First-principles data

formula  space group  system  method  result  measured
CuTaO3  C2/m  -  r2SCAN+rVV10  crystallographic density Dx 7.32 g/cm3; signed distance to the hull of all other phases (positive above) 63 meV atom⁻¹; E_coh 6.46 eV per atom  -
orthorhombic MgRuP  Pnma, No. 62  -  r2SCAN  crystallographic density Dx 5.94 g/cm3; signed distance to the hull of all other phases (positive above) -36 meV atom⁻¹; E_coh 4.49 eV per atom; DOS(EF) 0.40 per eV per atom  -
hexagonal Tm3Mg2Pd3  P63/mcm, No. 193  -  r2SCAN  crystallographic density Dx 8.78 g/cm3; signed distance to the hull of all other phases (positive above) 7 meV atom⁻¹; DOS(EF) 0.68 per eV per atom  -
rhombohedral CdAlBiTe  R3m, No. 160  -  r2SCAN+rVV10  crystallographic density Dx 5.98 g/cm3; signed distance to the hull of all other phases (positive above) 14 meV atom⁻¹; E_coh 2.76 eV per atom  -
rhombohedral Pb7CuSn24Te32  R3m, No. 160  -  r2SCAN  crystallographic density Dx 6.58 g/cm3; signed distance to the hull of all other phases (positive above) 11 meV atom⁻¹; E_coh 3.03 eV per atom; DOS(EF) 0.14 per eV per atom  -
rhombohedral Rb4MgF6  R-3c, No. 167  -  r2SCAN+rVV10  crystallographic density Dx 3.96 g/cm3; signed distance to the hull of all other phases (positive above) 30 meV atom⁻¹; E_coh 4.16 eV per atom  -
tetragonal NbW4Si10  I4/mmm, No. 139  -  r2SCAN  crystallographic density Dx 9.01 g/cm3; signed distance to the hull of all other phases (positive above) 20 meV atom⁻¹; E_coh 6.00 eV per atom; DOS(EF) 0.15 per eV per atom  -
triclinic Ge15TaTe8Se8  P1, No. 1  -  r2SCAN  crystallographic density Dx 5.88 g/cm3; signed distance to the hull of all other phases (positive above) 154 meV atom⁻¹; E_coh 3.32 eV per atom  -
tetragonal FeNi4Pt4  I4/mmm, No. 139  -  r2SCAN  crystallographic density Dx 15.22 g/cm3; signed distance to the hull of all other phases (positive above) -1 meV atom⁻¹; E_coh 5.31 eV per atom; DOS(EF) 0.56 per eV per atom  -
cubic Mo26Ag  Im-3m, No. 229  NM calculation  r2SCAN  crystallographic density Dx 10.20 g/cm3; E_coh 5.45 eV per atom; DOS(EF) 0.616 per eV per atom  -
CdIn4As4Se  R3m  -  r2SCAN+rVV10  crystallographic density Dx 5.60 g/cm3; signed distance to the hull of all other phases (positive above) 8 meV atom⁻¹; E_coh 3.11 eV per atom  -
cubic In7AlBi8  F-43m, No. 216  -  r2SCAN+rVV10  crystallographic density Dx 7.01 g/cm3; signed distance to the hull of all other phases (positive above) 8 meV atom⁻¹; E_coh 2.69 eV per atom; DOS(EF) 0.02 per eV per atom  -
anti-bixbyite Zn3N2  -  -  r2SCAN+rVV10  crystallographic density Dx 6.55 g/cm3; signed distance to the hull of all other phases (positive above) -50 meV atom⁻¹; E_coh 3.00 eV per atom  density = 6.2 g/cm³ (powder)
monoclinic TiSi2O6  C2, No. 5  -  r2SCAN+rVV10  crystallographic density Dx 2.69 g/cm3; signed distance to the hull of all other phases (positive above) 70 meV atom⁻¹; E_coh 6.61 eV per atom  -
tetragonal YPdIn5  P4/mmm, No. 123  -  r2SCAN  crystallographic density Dx 7.82 g/cm3; signed distance to the hull of all other phases (positive above) 9 meV atom⁻¹; E_coh 3.40 eV per atom; DOS(EF) 0.40 per eV per atom  -
orthorhombic Mg3Ni2Al9  Immm, No. 71  -  r2SCAN+rVV10  crystallographic density Dx 3.12 g/cm3; signed distance to the hull of all other phases (positive above) 116 meV atom⁻¹; E_coh 3.62 eV per atom; DOS(EF) 0.29 per eV per atom  -
cristobalite-type BAsO4  I-4, No. 82  -  r2SCAN  crystallographic density Dx 3.63 g/cm3; signed distance to the hull of all other phases (positive above) -50 meV atom⁻¹; E_coh 5.18 eV per atom  density = 3.64 g/cm³
triclinic Ba7ZnW8O32  P1, No. 1  NM calculation  B3LYP  crystallographic density Dx 5.98 g/cm3  -
orthorhombic Zn2TaN3  Cmc21, No. 36  -  r2SCAN+rVV10  crystallographic density Dx 7.85 g/cm3; signed distance to the hull of all other phases (positive above) -100 meV atom⁻¹; E_coh 5.07 eV per atom  -
monoclinic AgIrS2  P21/m, No. 11  -  r2SCAN  crystallographic density Dx 7.71 g/cm3; signed distance to the hull of all other phases (positive above) -3 meV atom⁻¹; E_coh 4.37 eV per atom  -
Tb3InS  Pnma  -  r2SCAN+rVV10  crystallographic density Dx 7.82 g/cm3; signed distance to the hull of all other phases (positive above) 44 meV atom⁻¹; DOS(EF) 0.54 per eV per atom  -
rhombohedral Sc3Zr2N4  R-3m, No. 166  -  r2SCAN  crystallographic density Dx 5.23 g/cm3; signed distance to the hull of all other phases (positive above) 60 meV atom⁻¹; E_coh 6.59 eV per atom; DOS(EF) 0.32 per eV per atom  -
tetragonal K3MnO4  I-42m, No. 121  -  r2SCAN  crystallographic density Dx 2.69 g/cm3; signed distance to the hull of all other phases (positive above) 68 meV atom⁻¹; E_coh 3.98 eV per atom  K3MnO4 (phase not stated): density = 2.78 g/cm³
trigonal SbTe2  P-3m1, No. 164  -  r2SCAN+rVV10  crystallographic density Dx 6.56 g/cm3; signed distance to the hull of all other phases (positive above) 69 meV atom⁻¹; E_coh 2.64 eV per atom; DOS(EF) 0.68 per eV per atom  -
ScCoPO  P4/nmm  -  r2SCAN  crystallographic density Dx 4.88 g/cm3; signed distance to the hull of all other phases (positive above) 113 meV atom⁻¹; E_coh 5.74 eV per atom; DOS(EF) 0.24 per eV per atom  -
orthorhombic Dy2AlS  Cmcm, No. 63  -  r2SCANh  crystallographic density Dx 7.02 g/cm3; signed distance to the hull of all other phases (positive above) 7 meV atom⁻¹  -
triclinic Ba9Nb10O30  P-1, No. 2  -  HSE06  crystallographic density Dx 6.54 g/cm3; signed distance to the hull of all other phases (positive above) 17 meV atom⁻¹  -
monoclinic Hf4CO  P21/c, No. 14  -  r2SCAN  crystallographic density Dx 13.07 g/cm3; signed distance to the hull of all other phases (positive above) 62 meV atom⁻¹; E_coh 7.28 eV per atom; DOS(EF) 0.31 per eV per atom  -
Sr7Mg16CdP16  Cm  no spin  r2SCANh  crystallographic density Dx 2.92 g/cm3  -
scheelite-type AgTcO4  -  -  r2SCAN  crystallographic density Dx 5.52 g/cm3; signed distance to the hull of all other phases (positive above) -154 meV atom⁻¹; E_coh 4.64 eV per atom  -
Hf4TaN4  I4/m  -  LDA  crystallographic density Dx 14.58 g/cm3; signed distance to the hull of all other phases (positive above) 49 meV atom⁻¹; DOS(EF) 0.31 per eV per atom  -
hexagonal TbAuCd  P-62m, No. 189  -  r2SCAN  crystallographic density Dx 11.47 g/cm3; signed distance to the hull of all other phases (positive above) -41 meV atom⁻¹; DOS(EF) 0.65 per eV per atom  -